Simulation summary

Q: What does HISS give for oxygen vacancy near the a-ZrO₂/a-Al₂O₃ interface (5.2 Å into the amorphous Al2O3 from interface 1, total charge 0, reaction: the O vacancy + H2 → 2 H on its cations) (remark: one path at one site in one model; not checked against measurements)?
A: The energy of the initial state relative to the neutral site alone and H2 in the gas is 0.71 eV, the energy of the transition state relative to the neutral site alone and H2 in the gas is 1.28 eV and the energy of the final state relative to the neutral site alone and H2 in the gas is -1.09 eV.